{"compound": "BaSrAlNbO6", "space_group": "F-43m", "method": "PET-OMAD-S (machine-learned potential)", "polycrystalline shear modulus in the Voigt-Reuss-Hill approximation [GPa]": 102.3, "Hill Young's modulus EH [GPa]": 255.3, "maximum zone-centre vibrational frequency of the computational cell [1/cm]": 786.8, "polycrystalline Poisson's ratio ν (Hill average)": 0.248, "speed of sound (longitudinal, polycrystalline) [km s⁻¹]": 7.117, "shear sound speed (polycrystalline) [km s⁻¹]": 4.120}